Calculated properties

Formula, Space group, System, Theory, Remark, Energy of substitution [eV]
Pt3NiAl4, "R3, No. 146", "Co_Ni, site fraction 1/4", r²SCAN, -, 0.86
tetragonal TlInTe2, I4/mcm, "Hg substituting for Tl, 1 in 8", GGA-PBE, doubtful, 1.08
H4NF, "P63mc, No. 186", "Si_N, site fraction 1/6", PET-OMat-S (machine-learned potential), -, 4.78
Sn2S3Se, "P3m1, No. 156", "Sb_Sn (site 4 of 4), site fraction 1/12", PBE+D3(BJ), -, 0.94
CaS, R-3m, "As substituting for S, under +1.2% of biaxial strain in the (111) plane, 1 in 16", GGA-PBE, -, 3.38
NbWMo2S8, Pmm2, "Br substituting for S (next to 1 Mo and 2 Nb), 1 in 16", vdW-DF-C09, doubtful: it includes the strain energy of another functional's geometry, -0.17
YScInN3, "Imm2, No. 44", "Ba_Y, site fraction 1/5", DFT-LDA, doubtful: it includes the strain energy of another functional's geometry, 5.71
Ti2Pt2AlP, "R3m, No. 160", "Co_Pt (next to 1 Al, 3 P and 4 Ti), site fraction 1/8", GGA-PBE, -, 0.67
In3GaP4, "Amm2, No. 38", "Sn_Ga, site fraction 1/4", r²SCAN, doubtful: it includes the strain energy of another functional's geometry, 1.44
TaNb2N3, "P-6m2, No. 187", "Se_N (next to 6 Nb), site fraction 1/12", GGA-PBE, doubtful: it includes the strain energy of another functional's geometry, 5.20
Ge2Si3, "C2/m, No. 12", "Bi_Ge (next to 3 Ge and 1 Si), site fraction 1/12", PET-OMAD-S (machine-learned potential), -, 1.40
MnBi2Te4, -, "Ge_Mn in a sheet, site fraction 1/4", GGA-PBE, doubtful, -0.13
Co5Pd, "R32, No. 155", "Ru_Co (next to 9 Co and 3 Pd), site fraction 1/20", SevenNet-l3i5 (machine-learned potential), -, 0.28
Sr4As2O, "I4/mmm, No. 139", "Ge_As, site fraction 1/10", PET-OMat-S (machine-learned potential), -, 1.98
LaYTa2O8, "P2, No. 3", "W_Ta (site 1 of 2), site fraction 1/4", GGA-PBE, doubtful: it includes the strain energy of another functional's geometry, 3.61
In4GaAs5, "R3m, No. 160", "Te_As (site 3 of 5), site fraction 1/20", PBE+D3(BJ), doubtful: it includes the strain energy of another functional's geometry, 0.10
WMo2S3Se3, "Cm, No. 8", "Br_Se (next to 3 Mo), site fraction 1/9", PBE+D3(BJ), -, 1.13
Al2NP, "P3m1, No. 156", "Ge_P, site fraction 1/9", MACE-MPA-0 (machine-learned potential), -, 2.00
GeSi2N4, "Pm, No. 6", "S_N (site 5 of 8), site fraction 1/16", DFT-LDA, doubtful: it includes the strain energy of another functional's geometry, 4.10
S, "P3121, No. 152", "Bi_S, site fraction 1/27", PBEsol+D3, doubtful: it includes the strain energy of another functional's geometry, 0.71
TiMo3N4, "P-6m2, No. 187", "Mn_Mo (site 2 of 2), site fraction 1/12", GGA-PBE, doubtful: it includes the strain energy of another functional's geometry, 0.67
Sn2GeSiO8, "Imm2, No. 44", "Sb_Sn (site 1 of 2), site fraction 1/8", PET-MAD-S 1.6 (machine-learned potential), -, 0.91
AgSb2AlTe5, P3m1, "Ge substituting for Al, 1 in 4", rev-vdW-DF2, -, 0.58
A15 Cr3Si, -, "Ti_Cr, site fraction 1/24", GGA-PBEsol, -, -0.19
Hf2ZrC3, "P-3m1, No. 164", "Ti_Zr, site fraction 1/4", GGA-PBE, -, 0.48
CsAg4Se3, "P4/mmm, No. 123", "N_Se (4-fold site), site fraction 1/12", SevenNet-0 (machine-learned potential), -, 3.72
InAlSb2, "P3m1, No. 156", "P_Sb (site 3 of 6), site fraction 1/18", GGA-PBE, doubtful: it includes the strain energy of another functional's geometry, -0.27
InAlTe3, "R-3, No. 148", "Pb_Al, site fraction 1/6", GGA-PBEsol, -, 1.25
Ba4Ta2O9, "P63/m, No. 176", "La_Ba (site 3 of 3), site fraction 1/8", SevenNet-l3i5 (machine-learned potential), -, -1.08
SnSSe, "P3m1, No. 156", "Cl_S (site 3 of 3), site fraction 1/12", PBE+D3(BJ), -, -0.40
As4SeS, "P3m1, No. 156", "I_Se (site 2 of 2), site fraction 1/6", GGA-PBEsol, doubtful: it includes the strain energy of another functional's geometry, -0.49
B2NP, "Cm, No. 8", "S_N (site 2 of 3), site fraction 1/6", GGA-PBE, -, 2.18